First-principles data

The complex formed by a F dopant on an O site and a Hf dopant on a Zr site in monoclinic ZrO2 (P21/c, no. 14) (charge 0, spin 1/2, on the O site with 3 Zr at a mean 2.09 Å, about C1 symmetry, nucleus: Zr with 7 O at 2.09 to 2.28 Å, 3.37 Å from the atom with the most spin) was studied in r2SCAN on HSE06 geometries (remark: hardly checked against measurements for such a metal; much of the isotropic part may be the PAW potential's error; the isotropic part is numerically unsure by about 3 MHz; the orbital term is left out, and may be large; the isotropic part lacks core polarization; in a test radical the isotropic part was over 25% off the all-electron value), where its isotropic ⁹¹Zr hyperfine coupling a equals 21.0 MHz.